First-principles data

crystal, space group, case, theory, remark, result
rhombohedral lanthanum aluminium oxide, -, "hafnium-vacancy pair (HfAl–VAl), in its lowest form at each charge", HSE06, "rough, as the host's stress is far from linear; not checked against measurements", "variation in defect formation energy with Fermi level at the top of the valence band, charge state -2, isotropic volume change of -1.5% 450 meV; variation in defect formation energy with Fermi level at the top of the valence band, charge state -2, isotropic volume change of +1.5% -449 meV; ΔE_form (+2% biaxial strain, (001) plane, q = -2, EF at VBM) -1200 meV; change in defect formation energy at -1% strain under uniaxial stress along [100] for charge state -2, most favorable orientation, Fermi level at the VBM -56 meV; change in defect formation energy at +1% strain under uniaxial stress along [100] for charge state -2, most favorable orientation, Fermi level at the VBM -181 meV"
trimolybdenum silicide, Pm3̄n, "vacancy-mediated migration of sodium, on Mo's site, paired with a vacancy of Mo", r2SCAN, -, QTAIM (Bader) net atomic charge of Na at the saddle point 0.73 e; Na magnetic moment at the saddle point 0 μB; saddle-point relaxation volume 1.1 Å³; shortest Na–Mo separation in the transition-state geometry 2.54 Å; shortest Na–Si separation in the transition-state geometry 2.69 Å
defect complex V_O + 2 H near the heterointerface of an amorphous Hf₀.₅Zr₀.₅O₂ film on amorphous SiO₂, -, 1.2 Å into the amorphous Hf0.5Zr0.5O2 from interface 1, r2SCAN, one site in one model; a nearby site is lower; a lower state of another sort isn't counted; a lower structure may be missing; not checked against measurements, "reaction energy of passivation with H₂ as the atomic reservoir, EF at midgap of amorphous Hf₀.₅Zr₀.₅O₂ (negative if exothermic) -0.50 eV"
(110) face of silicon with one hydrogen atom chemisorbed on each outermost atom, -, "band of the bend of SiH bonded to three Si (6 modes per cell) at the reacting site before the step Si-H* + SiMe3(NMe2) → Si-SiMe3* + HNMe2, 1.3 nm² cell", r2SCAN+rVV10, not checked against measurements, out-of-plane IR intensity per cell 4.1 km/mol
4H-carborundum, -, "chlorine-phosphorus pair (ClC–PSi), 4H polytype, charge 0, Cs symmetry", PBEsol at r2SCAN's lattice, -, ⟨d(P–C)⟩ over 3 C neighbors of the defect P 1.807 Å
Mo₃Al, Pm3̄n, "potassium-on-molybdenum substitution (KMo), rich limits set by the pure elements or spontaneous vacancies, ignoring other compounds", r2SCAN, not checked against measurements, "solution energy of K under Mo-rich conditions, relative to bulk K 7.21 eV; solution energy of K under Al-rich conditions, relative to bulk K 6.87 eV"
rhombohedral diantimony tritelluride, -, gold interstitial (Auᵢ), DD-RSH-CAM, -, "nearest-neighbour distance dNN of Au (neighbour: Te), charge +1 2.91 Å; nearest-neighbour distance dNN of Au (neighbour: Sb), charge -1 2.64 Å"
clean Pt(111) single-crystal surface, -, "ordered monolayer of the carboxylic acid C12H24O3 (R-COOH → RCOO* + ½ H2, R = 11-hydroxyundecyl), 3.75 molecules per nm², 1 per cell", rev-vdW-DF2, this kind of calculation missed its lab check, "height of the monolayer's topmost atom above that of the uncoated surface, excluding hydrogen atoms 12.6 Å"
bixbyite diindium trioxide, -, "nitrogen-tin pair (NO–SnIn), charge +1, spin 1/2, on the In site with 6 O at a mean 2.18 Å, about C1 symmetry, nucleus: In with 5 O at 2.16 to 2.23 Å and 1 N at 2.17 Å, 2.17 Å from the atom with the most spin", DD-PBE0 on HSE06 geometries, -, e²Qq/h of ¹¹⁵In -147 MHz; Voronoi spin population of the atom -0.006 electrons
surface-hydroxylated m-ZrO₂(1̄11) (4.5 OH_br/nm²), -, "O atom (bonded to C and Hf, and to Zr of the surface) of intact adsorbed Hf(MeCp)2Me(OMe), coverage 0.75 per nm²", r2SCAN+rVV10, -, O–C bond length 1.42 Å; O–Hf bond length 2.22 Å; adsorbate–substrate bond distance d(O–Zr) 2.24 Å; Δz above the uppermost heavy atom of the adsorbate-free surface 1.1 Å
a single Hf adatom at an A step (with a square microfacet) of Cu(111), -, -, transition-state theory on r2SCAN+rVV10, "this method missed its lab check on barriers; the adatom is metastable, as it's lower once it enters or rearranges the surface", step-down hop rate per path at 25 °C 5.4e-06 s⁻¹; step-down hop rate per path at 100 °C 0.018 s⁻¹; step-down hop rate per path at 250 °C 190 s⁻¹; step-down hop rate per path at 400 °C 32000 s⁻¹
gold solute at the Σ5 (210)[001] coincidence-site-lattice symmetric tilt boundary in bcc molybdenum, -, one solute atom per 0.89 nm², r2SCAN, not checked against measurements, "FS segregation energy with the solute in its most stable site on either fracture surface, substitutional site in bulk Mo as zero (negative = bound) -2.62 eV"
polar orthorhombic (Pca21) HfO₂ with N on 3.12% of the anion sites and F on 3.12% of the anion sites, -, "stress-free, Hf32O60N2F2 cell, uniform polarization reversal with the polar and spacer layers swapping roles", HSE06 on r2SCAN+rVV10 geometries, another path to the same state is lower, calculated band-gap energy (at the transition state) 5.96 eV
zirconium trialuminide, I4/mmm, "isolated [100] nanowire with a diameter of 0.62 nm, made, D023 structure, 7 atoms per repeat, as Al5Zr2", RPBE on rescaled r2SCAN geometries, -, density of states at the Fermi level 0.693 states/(eV atom)
amorphous Ga-Zn-O with Ga:Zn = 1:5, -, "Zn atom (bonded to 4 O at 1.92 to 2.06 Å), defect-free, quenched sample 4", HSE06 on r2SCAN geometries, such values missed their lab check; a learned potential made the glass, ⁶⁷Zn quadrupole coupling C_Q (eQV_zz/h) -14.1 MHz
"initially bare tetragonal SrTiO3(001), TiO2-ended, after adsorbing 5.0 HF per nm²", -, 1.21 nm² cell, r2SCAN+rVV10, "a rebuilt layer, which a real surface needn't reach; from a provisional projection", "initial-state average ICOHP of the back bonds to O left unbroken, for surface Sr that gains 1 added F neighbors -0.58 eV; final-state average ICOHP of the unbroken back bonds to O of surface Sr atoms having 1 added F neighbors -0.55 eV"
amorphous Ga2O3, -, "Ga atom (bonded to 4 O; 3.34 Å from the defect) (the higher in coupling of 2 such) at an O vacancy (charge 0; the missing O was bonded to 3 Ga; nearest metals Ga at 1.4 Å, Ga at 1.5 Å, Ga at 2.3 Å, Ga at 3.3 Å and Ga at 3.3 Å)", LAK on r2SCAN geometries, such values missed their lab check; a learned potential made the glass, ⁷¹Ga NMR quadrupolar coupling parameter C_Q 11.9 MHz
an O vacancy near the interface of nitrided SiO2 on the polar faces of 4H-SiC, -, "5.4 Å into the amorphous SiO2 from interface 2, the C face, (000-1), of 4H-SiC against nitrided SiO2, at a site bonded to 2 Si", r2SCAN, one site in one model; shallow levels aren't counted; the carrier is trapped on other atoms nearby; its rebonding leaves an atom further out short of a bond, favoured charge state with the Fermi energy at the 4H-SiC VBM 1 e
tantalum(III) nitride, Fm3̄m, "free-standing (100) slab, 0.22 nm thick,, 1 atomic layer", RPBE on rescaled r2SCAN geometries, -, density of states at the Fermi level 0.641 states/(eV atom)
elemental ruthenium, P6₃/mmc, "(0001) cleavage through a layer of substitutional W on Ru sites, 3.95 W per nm² or 1 per 4 primitive cells of the plane, neutral cell, cut between atomic planes 2.13 Å apart", r2SCAN, -, rigid decohesion energy at an opening of 0.25 Å 0.485 J/m²; rigid decohesion energy at an opening of 0.45 Å 1.232 J/m²; rigid decohesion energy at an opening of 0.54 Å 1.594 J/m²; rigid decohesion energy at an opening of 0.65 Å 2.037 J/m²; rigid decohesion energy at an opening of 0.9 Å 2.981 J/m²; rigid decohesion energy at an opening of 1.4 Å 4.415 J/m²
lone Bi ad-atom on Al(110), -, -, RPBE, the same calculation in r2SCAN+rVV10 missed its lab check on barriers, "minimum activation energy for surface diffusion by hopping 0.576 eV; ΔE_hop, second easiest direction 0.612 eV; activation energy for adatom exchange with a surface atom 0.639 eV"
amorphous In-Ga-O with In:Ga = 1:2, -, "O atom (bonded to 2 In and 1 Ga; 3.15 Å from the defect) at interstitial H (charge -1; as H on metal; nearest metals In at 1.8 Å, In at 2.0 Å, Ga at 2.7 Å, Ga at 2.9 Å and Ga at 3.0 Å)", LAK on r2SCAN geometries, such values missed their lab check; a learned potential made the glass; usually not the lowest form at this charge, ¹⁷O C_Q 4.78 MHz
V_N near the Si₂N₂O/Si(001) interface, -, "4.3 Å into the amorphous Si2N2O from interface 1, at a site bonded to 3 Si, Fermi level at the VBM of Si, against N2 molecules", r2SCAN, one site in one model; not checked against measurements, formation energy (q = +1) 3.56 eV; formation energy (q = 0) 3.55 eV; formation energy (q = -1) 4.37 eV
ordered Ga₀.₈₇₅Al₀.₁₂₅As, F4̄3m, "niobium-on-aluminum substitution (NbAl), an ordered alloy, in the growth that favours it most, with chemical potentials relative to the elements of -1.35 eV for Nb and -1.01 eV for Al", r2SCAN with HSE06 band edges, the defect may not keep this charge in a larger cell; not checked against measurements, "formation energy (charge -1, Fermi level at VBM) 4.23 eV"
single Hf adatom at an A step (with a square microfacet) of Os(0001), -, -, transition-state theory on RPBE with r2SCAN+rVV10's prefactor, the same calculation in r2SCAN+rVV10 missed its lab check on barriers, "hopping rate per path along the step edge, at its foot, at 25 °C 0.25 s⁻¹; hopping rate per path along the step edge, at its foot, at 100 °C 100 s⁻¹; hopping rate per path along the step edge, at its foot, at 250 °C 98000 s⁻¹; hopping rate per path along the step edge, at its foot, at 400 °C 4.4e+06 s⁻¹"
melt-quenched amorphous InGaZnO₄ (quench rate 3 K/ps), -, "O atom (of a hydroxyl; neighbours Ga at 1.95 Å (which has 5 O), In at 2.12 Å (6 O); H at 0.982 Å; 0.98 Å from the defect) at interstitial H (charge +1; as a hydroxyl; nearest metals Ga at 2.3 Å, Ga at 2.6 Å, In at 2.8 Å, Zn at 2.9 Å and In at 3.0 Å)", LAK ΔSCF on r2SCAN geometries, "a learned potential made the glass; includes a lasting rearrangement of the glass; without the cell's charged background, about 0.2 eV higher per unit of positive charge", "O 1s chemical shift in binding energy, referenced to the average of all O sites in the defect-free film 0.91 eV"
F-modified W(110) (7.1 F nm⁻² added to the bare surface), -, "recoil ejection of W from the surface, kick along the outward normal to the W atom, which has 10 W-W and 2 W-F bonds to the surface and lies 1.55 Å below the highest atom, 0.85 nm² cell at 0 K", r2SCAN molecular dynamics, not checked against measurements; the free atom's calculated spin isn't the real one's, "residual outward E_trans of escaped WF (est., E_recoil = 11.98 eV) 0.25 eV; residual outward E_trans of escaped WF (est., E_recoil = 12.64 eV) 0.10 eV; estimated outward translational energy of the desorbed W atom after a recoil of 13.88 eV 2.02 eV"
antipolar o-Hf₀.₅Zr₀.₅O₂ (Pbca) with 6.25% of cation sites occupied by Ba and 6.25% by W, -, "stress-free, one quasi-random Hf14Zr14Ba2W2O64 cell", r2SCAN+rVV10, -, effective CN of Ba 7.1; average first-shell bond length of Ba 2.504 Å; effective CN of Hf 6.6; average first-shell bond length of Hf 2.135 Å; effective CN of Zr 6.6; average first-shell bond length of Zr 2.148 Å
gallium vacancy near the heterointerface of pseudomorphic Al₀.₂₅Ga₀.₇₅N grown on GaN(0001), -, "6.1 Å into the Al0.25Ga0.75N from interface 2, the N face, (000-1), of GaN against Al0.25Ga0.75N, at a site bonded to 4 N", HSE06, one site in one model; the defect moves or rebonds away from this site; includes a wider rearrangement of the stack; not converged with the cell's size; this method missed its lab check, +3/0 trap level above the GaN valence band edge 0.71 eV; trap level (+3/0) below EC of GaN 2.50 eV; +3/0 trap level above the Al₀.₂₅Ga₀.₇₅N valence band edge 0.98 eV; trap level (+3/0) below EC of Al₀.₂₅Ga₀.₇₅N 2.74 eV
"Ge(111), with one H on each top Ge atom", -, "band of the Ge-H stretch of GeH bonded to three Ge (5 modes per cell) at the reacting site before the step Ge-H* + Hf(NMe2)4 → Ge-Hf(NMe2)3* + HNMe2, 1.2 nm² cell", rev-vdW-DF2, not checked against measurements, out-of-plane IR intensity per cell 120 km/mol
baddeleyite-type hafnium(IV) oxide, -, "barium-vacancy pair (BaHf–VO), charge 0, on the O site with 3 Hf at 2.04 to 2.14 Å, atom: Ba with 8 O at 2.38 to 3.24 Å, part of the defect", PBEsol ΔSCF on r2SCAN geometries, "such values missed their lab check, which had only other elements", Ba 3d XPS chemical shift vs. Ba on the Hf site (q = -2) 1.76 eV
clean Co(0001) single-crystal surface, -, "ordered monolayer of the carboxylic acid C19H38O2 (R-COOH → RCOO* + ½ H2, R = octadecyl), 3.81 molecules per nm², 1 per cell", r2SCAN+rVV10 on rev-vdW-DF2 geometries, not checked against measurements; uncertain by about 0.2 μB, change in spin moment of the ferromagnetic slab upon adsorption 0.4 μB per molecule